Simulation summary

Ag4Zn5 in I4/mmm, (100) surface, 8.2 Å film
functional: r2SCAN
surface energy: 1.05 J/m²

(100) BiPO4 surface in No. 63, 3.5 Å thick
functional: HSE06
surface energy: 0.36 J/m²